Computed values

Task: estimate the r²SCAN result for an O atom (bonded to 1 In, 1 Ga and 1 Zn at 1.82 to 2.05 Å) in low-density a-InGaZnO4 model with ρ = 5.24 g·cm⁻³ (defect-free, quenched sample 8) (remark: such values missed their lab check; a learned potential made the glass).
Answer: ¹⁷O QCC (C_Q) 5.85 MHz and electric-field-gradient (EFG) asymmetry η 0.26